Computed values

pristine surface of amorphous Al$_{2}$O$_{3}$, surface Al atom (bonded to 3 O, and to Cl of the adsorbate; 0.1 Å below the adsorbate-free surface's top heavy atom) beside reacted HCl (split into Cl (on Al) and H (on O)), adsorbate coverage of 0.90 per nm²
functional: r²SCAN ΔSCF on r²SCAN+rVV10 geometries
remark: its lab check passed, but had no case like this; one small patch, and a learned potential made the glass; other products may be lower
core-level Al 2p3/2 binding-energy shift (relative to the substrate's own line): -0.08 eV
initial-state part of the Al 2p3/2 shift (relative to the substrate's own line): -0.35 eV
final-state (screening) part of the Al 2p3/2 shift (relative to the substrate's own line): 0.27 eV

low-density non-crystalline InGaZnO$_{4}$ (mass density 4.75 g/cm³), Zn atom (neighbours O at 1.94, 1.98, 1.99 and 2.44 Å; H at 1.78 Å; nearest metal Ga at 2.92 Å; 1.78 Å from the defect) at an O vacancy holding two H (charge 0; as two H on metals; the missing O was bonded to 2 In and 1 Zn; nearest metals In at 2.1 Å, In at 2.5 Å, Zn at 2.5 Å, Zn at 2.6 Å and Zn at 3.7 Å)
functional: LAK on r²SCAN geometries
remark: such values missed their lab check; a learned potential made the glass
quadrupole coupling C_Q of ⁶⁷Zn: 14.2 MHz
field-gradient asymmetry η: 0.78

ZrCuSiP (P4/nmm), r2SCAN structure
functional: r²SCAN + Boltzmann transport with a constant relaxation time
remark: this method missed its lab check on Hall coefficients for a constant mean free path; a component's sign depends on the scattering that is assumed; so anisotropic that a polycrystal's value can lie far from the mean
ordinary weak-field Hall coefficient at 295 K (negative if electron-like) (field along a): -8.73 ×10⁻¹⁰ m³/C
ordinary weak-field Hall coefficient at 295 K (negative if electron-like) (field along c): 3.44 ×10⁻¹⁰ m³/C
ordinary weak-field Hall coefficient at 295 K (negative if electron-like) (averaged over directions): -4.68 ×10⁻¹⁰ m³/C

gas-phase reaction ZnCl(OH) → ZnCl + OH
functional: CCSD(T)//PBE0-D3(BJ)
remark: not checked against measurements
bond dissociation enthalpy at 298 K: 416.7 kJ/mol

low-cristobalite SiO$_{2}$(101) (single-silanol coverage: 4.9 nm⁻²), band of the antisymmetric C-H stretch of CH2 bonded to C and Si (mixed with the antisymmetric C-H stretch of CH2 bonded to two C; one mode per cell) at the reacting site after the step O-H* + Si(nPr)(OMe)3 → O-Si(nPr)(OMe)2* + MeOH, cell area 1.6 nm²
functional: r²SCAN+rVV10
remark: such values missed their lab check in r2SCAN+rVV10; the product may have lower forms
harmonic wavenumber: 3038 cm-1
anharmonic wavenumber (Morse estimate): 2909 cm-1
harmonic wavenumber with D in place of H: 2247 cm-1

freestanding 1T-ZrS$_{2}$ monolayer with one Ti adatom
functional: HSE06 hybrid DFT
remark: such values missed their lab check
transition level above valence band (0/-1): 1.93 eV
transition level below conduction band (0/-1): 0.12 eV
transition level relative to the vacuum level (0/-1): -5.17 eV
transition level above valence band (-1/-2): 2.22 eV
transition level below conduction band (-1/-2): -0.16 eV
transition level relative to the vacuum level (-1/-2): -4.89 eV

[Cu(H$_{2}$O)$_{4}$]⁺ in aqueous solution, singlet tetrahedral complex
functional: B3LYP-D4/C-PCM with 12 explicit outer waters
mean bond length from Cu to water: 2.156 Å
mean number of hydrogen bonds donated to the outer waters: 8
mean number of hydrogen bonds accepted from the outer waters: 4

β-Si$_{3}$N$_{4}$(0001) slab carrying 6.0 OH and 6.0 NH surface groups per nm², reaction O-H* + Mo(MeCp)(CO)2(NO) → O-Mo(CO)2(NO)* + MeCpH (Mo(MeCp)(CO)2(NO) = dicarbonyl(methylcyclopentadienyl)(nitrosyl)molybdenum), 1.50 nm² supercell
functional: rev-vdW-DF2//r²SCAN+rVV10
remark: not checked against measurements; the slab has a lower form
reaction energy (from the separated reactants to the separated products): 1.00 eV